crystal & symmetry & case & functional & remark & isotropic hyperfine coupling A$_{iso}$ of the ⁷³Ge nucleus [MHz] & anisotropic ⁷³Ge hyperfine coupling constant b (A∥ = a + 2b) [MHz] \\
\hline
diamond-cubic Ge & Fd$\bar{3}$m & substitutional Cr dopant, at the measured lattice, charge 0, spin 1, about Td symmetry, nucleus: Ge with 4 Ge at 2.45 Å, 7.97 Å from the atom with the most spin, mean of 12 alike & r2SCAN on HSE06 geometries & may be spin-contaminated; the isotropic part lacks core polarization & 1.09 & 0.23 \\
quartz-type GeO$_{2}$ & - & Mg on the Ge site, charge -1, spin 1/2, about C2 symmetry, nucleus: Ge with 4 O at 1.74 to 1.75 Å, 3.74 Å from the atom with the most spin, mean of 2 alike & PBEsol on HSE06 geometries & the isotropic part lacks core polarization & 0.63 & -0.04 \\
zinc-blende SiGe & - & vanadium interstitial, an ordered alloy, charge +1, spin 2, about Td symmetry, nucleus: Ge with 4 Si at 2.40 to 2.46 Å and 1 V at 2.81 Å, 2.81 Å from the atom with the most spin, mean of 6 alike & r2SCAN on HSE06 geometries & the ground state is unsure; a mean over unlike nuclei or directions; the isotropic part lacks core polarization & 0.84 & -1.06 \\